With rev-vdW-DF2, we obtain for SiH2I2 on the Si-terminated (112) surface of tetragonal MoSi2 bearing 1.8 C6H6 species per nm² (1.65 nm² cell) a longest I-Si bond length within the adsorbate of 2.46 Å and a longest Si-H bond length within the adsorbate of 1.50 Å.